With DFT-r2SCAN, we obtain for Zn_Sn in YRh2Sn (P4/mmm, No. 123) (sublattice concentration 1/8) a ΔE_sub of -0.04 eV.

Calculations on Fe_S in SO3 (P2_1/c, No. 14) (sublattice concentration 1/8) with DFT-HSE06 yield a theoretical ε(lowest unoccupied) − ε(highest occupied) of 2.961 eV, a total spin moment ms of the cell of 2 μB and a maximum atom-resolved spin moment of 1.127 μB.

With HISS+SOC, we obtain for a (10-10)-oriented surface of KRhSe2 (P-3m1, No. 164) (6.6 Å thick) (remark: doubtful: it includes the strain energy of another functional's geometry) an E_surf of 0.62 J/m2.

Calculations on a neutral Sb vacancy in Nb8RhCo2Sb4 (I-42m) (30-atom cell, from the pure elements) with OFR2 (remark: doubtful: it includes the strain energy of another functional's geometry) yield a formation energy of 2.25 eV.

Calculations on a (110)-oriented surface of WNi2Cu (P4/mmm, No. 123) (5.6 Å thick) with DFT-r2SCAN yield an E_surf of 2.64 J/m2.

With DFT-r2SCAN, we obtain for a (110)-oriented surface of ordered Sr0.75Ca0.25S (P4/mmm, No. 123) (11.8 Å thick) an electron affinity of 1.84 eV.

Calculations on W substituting for Mo in β-MoB2 (R-3m) (1 in 8) with DFT-r2SCAN yield a mean density of states in a window of roughly ±0.4 eV centred on EF of 0.282 states/eV per atom.

Calculations on Ba2Pd2LiAgZn2 (Pm, No. 6) with DFT-r2SCAN yield a volume of 24.7 Å3/atom.

Calculations on a (100)-oriented surface of NiAgCu2 (I4/mmm, No. 139) (9.3 Å thick) with DFT (LDA) (remark: doubtful: it includes the strain energy of another functional's geometry) yield an E_surf of 1.89 J/m2.

With HSE12, we obtain for an atomically thin sheet of Ti2Pt3Se10 (C2/m, No. 12) (1-layer) a theoretical band gap of 1.05 eV.

With MS-B86bl, we obtain for neutral V_Al in MgIrCuAl (F-43m, No. 216) (relative to the pure elements, supercell of 32 atoms) (remark: doubtful: it includes the strain energy of another functional's geometry) a formation energy of 3.08 eV.

Calculations on CdHgZn2S3Se (Cm, No. 8) with DFT-r2SCAN yield a bulk elastic modulus of 65 GPa.

Calculations on Ta_V in VNi3Se4 (P-43m, No. 215) (sublattice concentration 1/4) with r²SCAN+rVV10 yield a mean density of states in a window of roughly ±0.4 eV centred on EF of 0.838 states/eV per atom.

With rev-vdW-DF2, we obtain for In substituting for Sb in PdPt2Sb2 (R-3m) (1 in 14) a mean density of states in a window of roughly ±0.4 eV centred on EF of 0.405 states/eV per atom.

With DFT-r2SCAN, we obtain for a neutral Ga-on-Cu antisite (4-fold site) in YCu2Ga2 (P4/nmm) (30-atom cell) a mean density of states in a window of roughly ±0.4 eV centred on EF of 0.393 states/eV per atom.

With r²SCAN+SOC, we obtain for a (100)-oriented surface of SrPd2Au4 (I4/mmm, No. 139) (10.4 Å thick) a mean density of states in a window of roughly ±0.2 eV centred on EF of 0.366 states/eV per atom.